Au₂Zn₃ (space group I4/mmm) was studied in DFT (r2SCAN), where its bulk modulus equals 122 GPa.
Li2Cu4AlSi (space group P4/mmm) was studied in DFT (r2SCAN), where its bulk modulus equals 106 GPa.
Within r2SCAN+rVV10, PdAsSe (space group Pbcn) is found to have a bulk modulus of 61 GPa.
CmTiMoO6 (space group Pna21) was studied in r2SCAN+U, where its bulk modulus equals 174 GPa.